First-principles data

At the HSE06+D3 level, Ag2HfBr5Cl (Cm) shows an avg. distance from Cl to its 3 NNs of 2.790 angstrom and an avg. distance from Br to its 3 NNs of 2.785 angstrom.

According to HLE17, silver oxide (Ag2O3) (Fdd2) (under biaxial strain of -3% in the (100) plane) has a calculated band gap Eg of 0.73 eV.

At the HSEsol level, zirconium titanium oxide (ZrTi2O) (Cmmm) shows a density of electronic states g(E) within roughly 0.4 eV on either side of the Fermi level of 0.391 states/eV per atom.

According to r2SCAN, Al2B2PAs3 (Cm) (remark: without LO-TO splitting) has a maximum zone-center phonon frequency (no LO-TO splitting) of 637 cm-1.

At the r2SCAN level, cerium palladium zinc oxide (Ce2PdZnO6) (R-3) shows a V/N of 12.6 A^3/atom.

At the PBEsol level, rubidium chromium fluoride (RbCrF6) (R-3) (under biaxial strain of -3.6% in the (0001) plane) shows a magnetic moment per atom of 0.12 μ_B/atom.

At the r2SCAN level, HfMoSi4C6 (Pmm2) (remark: without LO-TO splitting) shows a maximum zone-center phonon frequency (no LO-TO splitting) of 869 cm-1.

According to r2SCAN, MgLaPt2Al2 (P-3m1) has a density of electronic states g(E) within roughly 0.2 eV on either side of the Fermi level of 0.524 states/eV per atom.

At the PBEsol level, the Ag-In compound Ag3In (P-6m2) shows an incompressibility of 95 GPa.

According to HSE06, barium palladium arsenide (BaPdAs2) (Cmcm) has a calculated band gap Eg of 0.00 eV.

At the MACE-MPA-0+D3(BJ) (machine-learned potential) level, SrPbSO6 (P312) shows a V/N of 13.6 A^3/atom.

According to HSE06, K2NaCaF6 (Fm-3m) (at 6 GPa) has a calculated band gap Eg of 0.00 eV.

At the PBEsol level, the Ir-Cu-Al compound IrCu2Al3 (P-3m1) shows a stiffness matrix element C33 of 322.4 GPa, a stiffness matrix element C44 of 53.81 GPa, a free-carrier plasma energy averaged over all directions of 5.888 eV, a ħω_p,ab of 6.178 eV, a c-axis Drude plasma frequency of 5.261 eV and an orientation-averaged ρλ product of 11.73 10⁻¹⁶ Ω m².

According to HSE06, In3Ga5P2As6 (R3m) (shear strain of +1.2% between the [1-100] and [0001] directions) has a calculated lowest direct bandgap of 0.647 eV, a strain energy per atom of 0.382 meV/atom and a shear stress τ of 0.419 GPa.

According to LDA, yttrium scandium oxide (Y5Sc3O4) (C2) (remark: doubtful: it includes the strain energy of another functional's geometry) has an energy of mixing ΔE_mix (reference states: Sc2O and Y2O, both in space group I41/amd) of 47.60 meV/atom.

At the r2SCAN level, InAu2Sb (R-3m) (+2.4% uniaxial strain along [1-100], other dimensions held) shows a frequency of the lowest Γ-point optical mode (negative values denote imaginary frequencies) of 71.12 cm-1.

According to PBEsol, SrCd4Se2S3 (Immm) has a frequency of the lowest Γ-point optical mode (negative values denote imaginary frequencies) of -86.19 cm-1.

According to r2SCAN, NaAgLiRhH6 (P3m1) has a CBM effective mass of 0.54 m_0.

According to TPSS, barium strontium calcium oxide (BaSr2CaO4) (Cmmm) has a V/N of 17.4 A^3/atom.

At the LDA level, SiN2 (Pa-3) (remark: without LO-TO splitting) shows a maximum zone-center phonon frequency (no LO-TO splitting) of 1053 cm-1.

According to r2SCAN+SOC, WNi4 (I4/m) (-2.4% uniaxial strain along [110]) has a density of electronic states g(E) within roughly 0.2 eV on either side of the Fermi level of 0.882 states/eV per atom.

At the PBEsol level, Ga4As3Sb (P-4m2) (remark: doubtful: the gap is so narrow that the bands may be crossed or inverted) shows a calculated lowest direct bandgap of 0.073 eV. As measured, GaAs0.75Sb0.25 (alloy, F-43m) has a band gap of 1.08 eV (film, 300 K, photoemission).

According to SCAN+rVV10, Hf2TiRu3Fe3Ge3 (Imm2) (remark: doubtful: it includes the strain energy of another functional's geometry) has a formation enthalpy of -0.59 eV per atom.

At the HISS level, CdZn2S2Se (C222) (remark: without LO-TO splitting) shows a maximum zone-center phonon frequency (no LO-TO splitting) of 330 cm-1.

According to AM05, the Ni-In-Bi compound Ni3In2Bi (P6/mmm) has a density of electronic states g(E) within roughly 0.2 eV on either side of the Fermi level of 0.671 states/eV per atom.

According to r2SCAN, PoAlGaSe4 (I-4) has a V/N of 27.7 A^3/atom.

At the r2SCAN level, La2Ni2GeP (P-6m2) shows a density of electronic states g(E) within roughly 0.2 eV on either side of the Fermi level of 0.581 states/eV per atom, a free-carrier plasma energy averaged over all directions of 2.902 eV, a ħω_p,ab of 3.504 eV, a c-axis Drude plasma frequency of 0.846 eV, an orientation-averaged ρλ product of 25.69 10⁻¹⁶ Ω m² and a basal-plane ρλ of 18.32 10⁻¹⁶ Ω m².

At the LDA+U level, gadolinium gallium oxide (GdGa3O6) (R3) (uniaxially strained by +2.4% along [0001]) shows a magnetic moment per atom of 0.70 μ_B/atom.

At the v2-sregTM level, the Ag-Rh-Zn compound Ag2Rh3Zn (P4/mmm) (cell parameters taken from Ag2Cu3Zn) shows a density of electronic states g(E) within roughly 0.2 eV on either side of the Fermi level of 1.238 states/eV per atom, a spin polarization near EF of -23.30 % and a maximum atom-resolved spin moment of 0.627 Bohr magnetons.

At the SevenNet-l3i5 (machine-learned potential) level, gadolinium boride (Gd2B) (R-3m) shows a formation enthalpy of 0.05 eV per atom.

At the r2SCAN+D3(BJ) level, 1T-PtS2 (under biaxial strain of -1.5% in the (10-10) plane) shows a frequency of the lowest Γ-point optical mode (negative values denote imaginary frequencies) of 307.2 cm-1.

According to r2SCAN+D3(BJ), NaHTe (P21/m) (remark: without LO-TO splitting) has a maximum zone-center phonon frequency (no LO-TO splitting) of 2051 cm-1.